Simulation summary

Compound; Symmetry; Method; Mean atomic volume [A^3/atom]
tetragonal Ir5Sn7; I4mm, no. 107; r2SCAN; 20